aluminium (Fm-3m, cubic), substitutional Ge on the Al site at the 1/2⟨110⟩ edge dislocation, 1/2⟨110⟩(111) slip system, dislocation line along ⟨112⟩, one defect every 9.8 Å along the dislocation by DFT (PBEsol) => distance from Ge to its nearest atom (at the core) 2.75 Å, Löwdin charge of Ge (at the core) -0.08 e, distance of its best site from the core's centre 2.7 Å, excess Voronoi volume of its best site in the clean core 7.9 %
nickel (Fm-3m, cubic), substitutional Ge on the Ni site at the 1/2⟨110⟩ edge dislocation, 1/2⟨110⟩(111) slip system, dislocation line along ⟨112⟩, one defect every 8.7 Å along the dislocation by RPBE => distance from Ge to its nearest atom (at the core) 2.42 Å, Löwdin charge of Ge (at the core) -0.76 e, Hirshfeld moment of Ge (at the core) 0.04 μB, distance of its best site from the core's centre 1.2 Å, excess Voronoi volume of its best site in the clean core 5.1 %
aluminium arsenide (F-43m, cubic), Ge substituting for As at the (110) antiphase boundary, with an in-plane translation away from the ideal structure, q = -1 by r2SCAN meta-GGA => distance from Ge to its nearest atom (on the site nearest the fault plane) 2.443 Å, distance from Ge to its nearest atom (far from the fault) 2.413 Å
elemental silicon (Fd-3m, cubic), germanium replacing silicon at the Shockley partial of 30° character, Burgers vector 1/6⟨112⟩, line along ⟨110⟩, glide plane (111), core structure: glide set, with its core atoms paired along the line, one defect per 15.4 Å of line by r2SCAN meta-GGA => distance from Ge to its nearest atom (in the bulk, charge 0) 2.39 Å, Löwdin charge of Ge (in the bulk, charge 0) -0.08 e, relaxation volume (in the bulk, charge 0) 2.2 Å³